Calculated properties

compound & space group & method & cell volume per atom [A^3/atom] \\
\hline
InGa$_{2}$AlS$_{6}$ & R3, rhombohedral & GGA-PBEsol & 18.6 \\
YScN$_{2}$ & P4/mmm, tetragonal & WC & 12.9 \\